{"compound": "AgAl", "space_group": "R-3m", "system": "(11-20) surface, 5.8 Å film", "method": "PBE+D3(BJ)", "remark": "doubtful: it includes the strain energy of another functional's geometry", "γ_surf [J m⁻²]": 1.34}
{"compound": "Pb3STe2", "space_group": "I4/mmm, #139", "system": "(100) face, 6.7 Å film", "method": "PBEsol", "γ_surf [J m⁻²]": 0.44}
{"compound": "SnSiTe", "space_group": "P4/nmm, #129", "method": "r2SCAN+rVV10", "cell length a [Å]": 3.733, "c [Å]": 10.77}
{"compound": "MgLu", "system": "(11-20) surface slab, about 10 Å thick, with Sc for the outermost Lu", "method": "PW91", "electron work function [eV]": 2.56}
{"compound": "ReSb4", "space_group": "P-1", "system": "(010) surface, 19.4 Å film", "method": "PBEsol", "average nearest-neighbor distance [Å]": 2.631, "vertical distance between the film's topmost and bottommost nuclei [Å]": 17.41, "shortest interatomic distance [Å]": 2.544}
{"compound": "manganese aluminum germanide (MnAlGe)", "system": "(100) surface slab, about 8 Å thick, with Cr for the outermost Mn", "method": "PBEsol", "average nearest-neighbor distance [Å]": 2.482, "thickness t measured between outermost atomic centres [Å]": 6.090, "dNN between a substituted site and the rest of the film [Å]": 2.448}
{"compound": "Ag7In3", "space_group": "P3m1, #156", "method": "PBE+D3", "density of states within about 0.4 eV of the Fermi energy [states/eV per atom]": 0.325}
{"compound": "CoPd2Ni", "space_group": "Pmmm, #47", "method": "EAM (force field)", "bulk modulus B0 [GPa]": 174}
{"compound": "TiAl", "space_group": "P-6m2", "method": "PBEsol", "density of states within about 0.2 eV of the Fermi energy [states/eV per atom]": 1.245, "mean magnitude of the group velocity on the Fermi surface [10⁵ m/s]": 2.949}
{"compound": "CoNi3Si8", "space_group": "Pm-3m, #221", "system": "Ni-site Zn (ZnNi), 1 in 6", "method": "PBE", "density of states within about 0.4 eV of the Fermi energy [states/eV per atom]": 0.273}
{"compound": "MgMn6Ga3As3", "space_group": "P-6m2, #187", "method": "PBE", "cell length a [Å]": 5.123, "c [Å]": 8.291, "mass density [g cm⁻³]": 6.942, "average nearest-neighbor distance [Å]": 2.562, "mean interatomic distance between gallium and its 6 nearest neighbouring atoms [Å]": 2.553}
{"compound": "CdI2-type hafnium diselenide", "system": "2D sheet, 4 layers", "method": "LDA", "conduction band minimum below the vacuum level [eV]": 5.37}